Calculated properties

crystal  space group  method  remark  result
Co₃Al₄  I4/mmm  PBEsol  -  magnetization M 0.35 Bohr magnetons per atom
Cd₃SnS₃Se  P4/mmm  PET-MAD-S 1.6 (machine-learned potential)  without LO-TO splitting  highest optical phonon frequency at Γ 212 cm^-1